According to transition-state theory on rev-vdW-DF2//r2SCAN+rVV10, the etch step (*Si)2(*SiF)GeF + HF(g) → (*Si)(*SiF)GeF2 + *SiH (HF breaking the Ge-Si back bond; Ge in place of the reacting Si atom) on Si(100)-(2×1):F with one F on each dimer atom (simulation cell with a 1.18 nm² cross-section parallel to the surface) (remark: r2SCAN+rVV10 missed its lab check on barriers) has a log10 of the pseudo-first-order rate constant in s⁻¹ per free site, from the gas at 1 Torr and 25 °C of -17.0, a log10 of the pseudo-first-order rate constant in s⁻¹ per free site, from the gas at 1 Torr and 250 °C of -8.4, a log10 of the pseudo-first-order rate constant in s⁻¹ per free site, from the gas at 1 Torr and 600 °C of -3.8, a log10 k_ads→TS (s⁻¹) at 25 °C, adsorbed state as reactant of -14.8, a log10 k_ads→TS (s⁻¹) at 250 °C, adsorbed state as reactant of -3.0 and a log10 k_ads→TS (s⁻¹) at 600 °C, adsorbed state as reactant of 3.3. According to transition-state theory on RPBE//r2SCAN+rVV10, the reaction O-ZrCl3* + NH3 → O-ZrCl2(NH2)* + HCl (co-reactant's ligand exchange; following O-H* + ZrCl4 → O-ZrCl3* + HCl; the grafted Zr is bonded to one O and one OH of the surface) on hydroxylated (101) surface of α-cristobalite SiO2, 4.9 OH nm⁻², all single silanols (cell cross-section 1.63 nm² parallel to the surface) (remark: r2SCAN+rVV10 missed its lab check on barriers; the products lie above the transition state) has a lg(r/s⁻¹) per free surface site, gas → TS, 1 Torr, 200 °C of -7.1, a lg(r/s⁻¹) per free surface site, gas → TS, 1 Torr, 300 °C of -5.4, a lg(r/s⁻¹) per free surface site, gas → TS, 1 Torr, 400 °C of -4.1, a log10 k_ads→TS (k in s⁻¹) at 100 °C of -7.0, a log10 k_ads→TS (k in s⁻¹) at 200 °C of -2.7 and a log10 k_ads→TS (k in s⁻¹) at 300 °C of 0.2.